crystal  space group  system  observed  functional  remark  magnetization M [μB/atom]
TbSCl  P4/nmm  -  -  WC  -  2.00
Er3Sb2Te  P-3m1  constrained to the Y3Sb2Te lattice  -  PBEsol  -  1.30
Cs2NiF5  P4/mmm  ε_[001] = -2.4%, uniaxial  -  sX-LDA  -  0.00
YCo2P2  I4/mmm  -  -  HSE06  -  0.37
FeCo2In4  I4/mmm  -  -  PBEsol+SOC  doubtful  0.02
Mo8FeW  P-1  -  -  BEEF-vdW  not the ground state  0.27
Co2Ir  P-6m2  constrained to the Ru2Ir lattice  -  LDA  -  1.27
BaSrFeTaO6  F-43m  -  -  LDA  not the ground state  0.46
EuCa3Zn2  P4mm  -  -  PBEsol+U+SOC  -  1.21
full-Heusler TiCo2Ge  -  (110)-plane biaxial strain: -1%  unstrained TiCo2Ge (L2_1, Fm-3m): saturation moment per atom 0.485 μB  SCAN  -  0.50
Ce2O2Se  P-3m1  constrained to the Ce2O2S lattice  -  LDA+U  -  0.40
CuNiCo4  F-43m  constrained to the TiNiCo4 lattice  -  LDA  -  1.23
γ′-Ni4N  -  -2.4% equibiaxial strain in (001), other strain components zero  -  r²SCAN  -  0.35
TaNi  P4/mmm  constrained to the TaPt lattice  -  HSE06  -  0.23
Co2Ni3Ag  P4/mmm  -  -  LDA  -  0.91
MnFeGa2  P4/mmm  -  -  MS-PBEl  -  1.15
Ti2Cu3Ga  R-3m  -  -  r²SCAN  -  0.50
TiMnSn2O8  Immm  -  -  LDA  -  0.25
Mn6GaSn2Si3  Cmmm  at 16 GPa  -  TM  doubtful  0.10
Fe2Pt  Cmmm  -  -  HSE06  -  2.26
CuBi2CrO6  C2/m  -  -  HISS  -  0.30
Fe4Ag5  I4/mmm  constrained to the Fe4Pt5 lattice  -  PBEsol  -  1.12
MnIn  P6/mmm  -  -  AM05  -  1.39
Fe6ZnGe  P4/mmm  -  -  PBEsol+SOC  -  1.75